DFT results

oxygen on Ru(0001), after 30 L of O2 at 200 K; PET-MAD (a learned potential); differential adsorption energy ΔE_diff of the last O adatoms -2.10 eV; average O adsorption energy -3.05 eV
O* on the Pd(111)-supported Pt monolayer with +2% applied strain; the mean of r2SCAN and BEEF-vdW; ΔE_ads(O, 1/2 → 1 ML) 0.36 eV; energy to exchange the top two layers with adsorbed oxygen -0.096 eV atom⁻¹
O hopping along O-Si⁴⁺-O in amorphous SiO2, model A (around 49: Si-O-Si 131° and 146°) at -2.2% strain; r2SCAN (VASP, on a learned potential's structure); energy barrier for the hop 1.53 eV
Cu Σ13(510) GB with interstitial C at site 2; DFT (r2SCAN); excess volume 0.404 angstrom; grain boundary specific resistivity 0.403 fΩ m²
As_Ge on the film side of the a-Ti0.62(Si,Ge)0.38/Si0.5Ge0.5 contact (sample 1, site 4, neighbors: 4 Ti + 1 Ge + 2 Si); r2SCAN (VASP, unrelaxed); segregation energy with respect to a bulk site -1.10 eV; Φ_Bn shift -0.034 eV
Ru (10-14) GB with O interstitials at sites 1 and 2; LDA (CP2K, on a learned potential's structure); grain boundary specific resistivity 0.94 fΩ m²
formation of H3Si–AlCl–SiH2OH from AlCl and H3Si–SiH2OH by insertion; MP2 (PySCF); overall reaction energy -62.32 kJ/mol
Al substituting for Si in atomic plane 4 of the interface between amorphous Ti0.50(Si,Ge)0.50 and Si0.5Ge0.5 (site 1, coordinated by 2 Ge and 2 Si, sample 14); HSE06 + SOC; segregation energy with respect to a bulk site -0.4 eV; Φ_Bn shift 0.748 eV
O on Rh(111) exposed to 10 L O2 at 450 K; kinetic Monte Carlo on the mean of r2SCAN and BEEF-vdW; oxygen surface coverage 0.39 ML
Σ = 11 (113) boundary in iridium whose 2-fold supercell contains one Si interstitial at position 1 and two B interstitials at positions 2 and 3; r2SCAN (CP2K, on a learned potential's structure, f shell: True); grain boundary specific resistivity 1.045 fΩ m²
a Σ3(111) grain boundary in Co with N in hole 1, in a 9-fold cell; r2SCAN (our DFT code, mesh ang: 32); GB segregation energy E_seg per defect -0.15 eV
S-for-Si substitution in layer 2 of a-Ti0.50Si0.50/Si interface sample 11 (site 3, NN: 3 Ti + 3 Si); a tunnelling model on HSE06 + SOC; log10 of the specific contact resistance in Ω cm² -9.07
Σ5(310) grain boundary in molybdenum with carbon segregated to interstitial site 1; r2SCAN (our DFT code, on a learned potential's structure); grain boundary specific resistivity 1.683 fΩ m²
Al_Si defect with 2 Ti and 3 Si in its coordination shell at site 5 in plane 1 of the Si/a-Ti0.50Si0.50 junction (wide sample 9); DFT (r2SCAN); added volume ΔV from the dopant 5.82 Å³; residual energy E_res after removing the dopant 0.0016 eV; absolute value of the volume change that persists after the dopant is removed 0.50 Å³
a Σ9(114) grain boundary in Cu with S for its roomy atom; HSE06 (our DFT code, on a learned potential's structure, coarse mesh); GB segregation energy E_seg per defect 0.11 eV; grain boundary energy 0.67 J/m2
O on Pd(111) exposed to 300 L O2 at 600 K; kinetic Monte Carlo on r2SCAN (VASP); oxygen surface coverage 0.23 ML
S-doped Mo Σ11(332) grain boundary (loose and tight sites both substituted); DFT (r2SCAN); GB segregation energy E_seg per defect -1.84 eV; excess volume 1.54 angstrom; grain boundary specific resistivity 1.759 fΩ m²
Sn-doped a-Ti0.62(Si,Ge)0.38/Si0.5Ge0.5 interface (sample 3, dopant on Si site 1 in layer 1, coordination 3 Ti + 2 Ge + 1 Si); r2SCAN (VASP, relaxed); segregation energy with respect to a bulk site -0.38 eV; Φ_Bn shift -0.06 eV; added volume ΔV from the dopant 8.09 Å³
phosphorus dopant on germanium site 6 (surrounded by 5 Ti, 1 Ge and 1 Si) in an amorphous Ti0.50(Si,Ge)0.50 contact layer on Si0.5Ge0.5 (wide sample 4); a tunnelling model on HSE06 + SOC; log10 of the specific contact resistance in Ω cm² -8.78
phosphorus incorporated in the film on the silicon site surrounded by 6 titanium and 3 silicon atoms (site 9) in sample 1 of silicon contacted with amorphous Ti0.50Si0.50; DFT (r2SCAN); added volume ΔV from the dopant -0.0684 Å³; residual energy E_res after removing the dopant 0.0011 eV; absolute value of the volume change that persists after the dopant is removed 0.18 Å³
a Σ5(310) grain boundary in Ir with P in hole 1; DFT (r2SCAN); GB segregation energy E_seg per defect -2.52 eV; excess volume 0.810 angstrom
Si hopping along Si³⁺-O-Si⁴⁺ in amorphous SiO2 with an oxygen vacancy (across 4: Si-O-Si 119°); r2SCAN (VASP, relaxed, arrangements: 6, force limit: 0.02); energy change ΔE of the diffusion jump 0.120 eV
As hopping along Si⁰-Si³⁺-O at a Si(001)/SiO2 interface, model A (entry 5: Si-Si 2.33 Å, Si-O-Si 131°); r2SCAN (CP2K, relaxed, arrangements: 3); energy change ΔE of the diffusion jump 2.75 eV
B_Ge at the a-Ti0.50(Si,Ge)0.50/Si0.5Ge0.5 contact (plane 4, site 3, 3 Ge + 1 Si neighbours, sample 3); r2SCAN (VASP, unrelaxed, k points: 2); segregation energy with respect to a bulk site -0.15 eV; Φ_Bn shift 0.622 eV
HF2Si–OSiH3 molecular system; CCSD(T) at the basis limit; ΔE_rxn (with CF radical) -1.713 eV
Ir Σ13(320) GB with interstitial C at site 1; LDA (CP2K, on a learned potential's structure); grain boundary specific resistivity 0.446 fΩ m²
O2 on the oxygen-precovered (111) surface of nickel (1/2 monolayer O); the mean of r2SCAN and BEEF-vdW; O2 dissociation barrier height 1.23 eV; dissociative ΔE_ads of O2 -0.56 eV; surface work function φ prior to O2 adsorption 6.70 eV
Σ = 7 (123) boundary in Cu with O inserted into interstice 2; r2SCAN (VASP, on a learned potential's structure, cutoff ev: 450, mesh ang: 32); GB segregation energy E_seg per defect -0.9 eV; grain boundary energy 0.37 J/m2
Σ = 13 (134) boundary in molybdenum modeled in a cell enlarged 2-fold with an atom missing from the crowded site; HSE06 (our DFT code, on a learned potential's structure, coarse mesh); GB segregation energy E_seg per defect -0.177 eV; grain boundary energy 3.216 J/m2
oxygen on a monolayer of Tc on Ru(0001) at +2% strain; HSE06 (our DFT code); ΔE_ads(O, 1/2 → 1 ML) -2.87 eV
Σ3(111) grain boundary in Co with substitutional C at the tight site (4-fold supercell); DFT (r2SCAN); GB segregation energy E_seg per defect 1.02 eV; grain boundary energy 0.92 J/m2; excess volume 0.526 angstrom
a Σ13(134) grain boundary in Rh with S in hole 3; r2SCAN (our DFT code, on a learned potential's structure, mesh ang: 44); GB segregation energy E_seg per defect -2.62 eV